| crystal | case | functional | remark | energy relative to the polar Pca21 phase [meV per formula unit] |
|---|---|---|---|---|
| ZrO2:La (monoclinic P21/c, 6.25 cat.% La, compensating V_O at 1.56% of O sites, dopants sequentially filling adjacent cation planes ⊥ polar-phase c axis) | unstrained Zr30La2O63 supercell | DFT-PBEsol | not checked against measurements | -24.7 |
| monoclinic P21/c Hf0.5Zr0.5O2 co-doped with In (6.25%) and Ta (6.25%) on the cation sublattice | no applied stress, one SQS realization with cell contents Hf14Zr14In2Ta2O64 | DFT-PBEsol | not checked against measurements | -49.1 |
| Fe-doped antipolar orthorhombic Pbca ZrO2 with 18.8% Fe on the cation sites and 4.69% charge-compensating O vacancies on the O sites | no applied stress, one SQS realization with cell contents Zr26Fe6O61 | DFT-r2SCAN | not checked against measurements | -7.4 |
| monoclinic (P21/c) HfO2 with Ti on 18.8% of the cation sites | stress-free, one quasi-random Hf26Ti6O64 cell | DFT-PBEsol | not checked against measurements | -75.7 |
| antipolar Pbca Hf0.5Zr0.5O2 co-doped with 6.25% Y and 3.12% Ce on the cation sublattice and charge-compensated by 1.56% vacancies on the O sublattice | no applied stress, one SQS realization with cell contents Zr15Hf14Y2CeO63 | DFT-PBEsol | not checked against measurements | -6.3 |
| monoclinic P21/c HfO2 co-doped with Sc (3.12%) and Nb (3.12%) on the cation sublattice | no applied stress, one SQS realization with cell contents Hf30ScNbO64 | DFT-PBEsol | not checked against measurements | -61.3 |
| antipolar Pbca phase of ZrO2 with 6.25% of the cations replaced by Ge, layer by layer, in adjacent cation planes normal to the b axis of the ferroelectric phase | unstrained Zr30Ge2O64 supercell | r2SCAN+rVV10 | not checked against measurements | 11.0 |
| Sc,Ta:Hf0.5Zr0.5O2, orthorhombic Pbcn, 6.25% Sc + 6.25% Ta on cation sites | no applied stress, one SQS realization with cell contents Hf14Zr14Sc2Ta2O64 | DFT (LDA) | not checked against measurements | 129.3 |
| monoclinic (P21/c) Hf0.5Zr0.5O2 with Sb on 12.5% of the cation sites and compensating vacancies on 3.12% of the O sites | stress-free, one quasi-random Hf14Zr14Sb4O62 cell | DFT-r2SCAN | not checked against measurements | -34.0 |
| antipolar Pbca ZrO2 co-doped with 6.25% Al and 3.12% Ce on the cation sublattice and charge-compensated by 1.56% vacancies on the O sublattice | no applied stress, one SQS realization with cell contents Zr29Al2CeO63 | r2SCAN+rVV10 | not checked against measurements | -2.7 |
| monoclinic P21/c HfO2 doped with 18.8% Sn on the cation sites | no applied stress, one SQS realization with cell contents Hf26Sn6O64 | r2SCAN+rVV10 | not checked against measurements | -31.0 |
| tetragonal (P42/nmc) HfO2 with Ce on 12.5% of the cation sites, with the dopants filling adjacent cation planes in turn, normal to the polar phase's c axis | stress-free, Hf28Ce4O64 cell | DFT-PBEsol | the same calculation in r2SCAN+rVV10 missed its lab check; the tetragonal cell is distorted, and is tetragonal only on average | 30.6 |
| cerium-doped Hf0.5Zr0.5O2, antipolar orthorhombic phase (Pbca), dopant concentration 12.5% of cation sites | no applied stress, one SQS realization with cell contents Hf14Zr14Ce4O64 | r2SCAN+rVV10 | not checked against measurements | -7.0 |
| antipolar Pbca phase of HfO2 with Al and Ta substituted on 3.12% and 3.12% of the cation sites, respectively | no applied stress, one SQS realization with cell contents Hf30AlTaO64 | r2SCAN+rVV10 | not checked against measurements | -14.6 |
| antipolar orthorhombic (Pbca) HfO2 with Y on 12.5% of the cation sites and compensating vacancies on 3.12% of the O sites, with the dopants filling adjacent cation planes in turn, normal to the polar phase's a axis | unstrained Hf28Y4O62 supercell | r2SCAN+rVV10 | not checked against measurements | -9.2 |
| tetragonal (P42/nmc) Hf0.5Zr0.5O2 co-doped with Gd on 3.12% and Ga on 3.12% of the cation sites, with compensating vacancies on 1.56% of the O sites | no applied stress, one SQS realization with cell contents Hf15Zr15GdGaO63 | DFT (LDA) | the same calculation in r2SCAN+rVV10 missed its lab check | 2.9 |
| Ba-doped antipolar orthorhombic Pbca Hf0.5Zr0.5O2 with 9.38% Ba on the cation sites and 4.69% charge-compensating O vacancies on the O sites | no applied stress, one SQS realization with cell contents Zr15Hf14Ba3O61 | r2SCAN+rVV10 | not checked against measurements; a more distorted form of the stress-free polar phase is lower | -17.1 |
| titanium-doped Hf0.5Zr0.5O2, antipolar orthorhombic phase (Pbca), dopant concentration 9.38% of cation sites | no applied stress, one SQS realization with cell contents Zr15Hf14Ti3O64 | DFT (LDA) | not checked against measurements | -12.5 |
| tetragonal (P42/nmc) HfO2 with Al on 12.5% of the cation sites and compensating vacancies on 3.12% of the O sites, with the dopants clustered on neighbouring sites | unstrained Hf28Al4O62 supercell | DFT (LDA) | the same calculation in r2SCAN+rVV10 missed its lab check; the tetragonal cell is distorted, and is tetragonal only on average | -3.2 |
| monoclinic (P21/c) Hf0.5Zr0.5O2 with Sc on 6.25% of the cation sites and F on 3.12% of the anion sites | stress-free, one quasi-random Hf15Zr15Sc2O62F2 cell | HSE06 on r2SCAN+rVV10 geometries | not checked against measurements | -64.4 |
| non-polar orthorhombic (Pbcn) HfO2 with uncompensated vacancies on 4.69% of the O sites | stress-free, Hf32O61 cell | DFT-PBEsol | not checked against measurements | 99.3 |
| HfO2 in the monoclinic P21/c phase, La substituting on 6.25% of cation sites and F on 3.12% of anion sites | no applied stress, one SQS realization with cell contents Hf30La2O62F2 | DFT (LDA) | not checked against measurements | -28.0 |
| monoclinic (P21/c) Hf0.5Zr0.5O2 with Al on 6.25% of the cation sites, compensating vacancies on 1.56% of the O sites and uncompensated vacancies on 3.12% of the O sites | stress-free, one quasi-random Hf15Zr15Al2O61 cell | r2SCAN+rVV10 | not checked against measurements | -6.1 |
| nitrogen-doped t-HfO2 (P42/nmc), anion-site dopant fraction 6.25%, compensating oxygen-vacancy fraction 3.12% of O sites | unstrained Hf32O58N4 supercell | HSE06 on r2SCAN+rVV10 geometries | the same calculation in r2SCAN+rVV10 missed its lab check; the tetragonal cell is distorted, and is tetragonal only on average | 18.0 |